We ran DFT (PBEsol) on the (0001) surface of beta-Ge3N4 (P63/m) (4.6 Å film) and found that its ionization potential is 6.14 eV.
When a sheet of Cu2SO4 (Fddd) (2 layers) is calculated with r2SCAN+D4, the ionization potential is 5.21 eV.
When a freestanding sheet of GeBi2S2Te2 (R3m) (1L nanosheet) is calculated with rev-vdW-DF2 (remark: doubtful), the ionization potential is 5.84 eV.
We ran HSE06@PBE on a (11-20)-oriented surface of In2GaP3 (P3m1) (4.1 Å thin film) and found that its ionization potential is 5.87 eV.
We ran WC on a freestanding sheet of MgH2O2 and found that its ionization potential is 4.46 eV.
We ran PBE+D3(BJ) on a freestanding sheet of ordered MoS0.5Se1.5 (Cm) (2L) (remark: doubtful) and found that its ionization potential is 4.81 eV.
When the (100) surface of ZrTiO4 (Pmn21) (7.8 Å film) is calculated with DFT (PBEsol), the ionization potential is 7.39 eV.
When a freestanding sheet of skippenite (Bi2Se2Te) (R-3m) (3L) is calculated with PBE0@PBE, the ionization potential is 6.02 eV.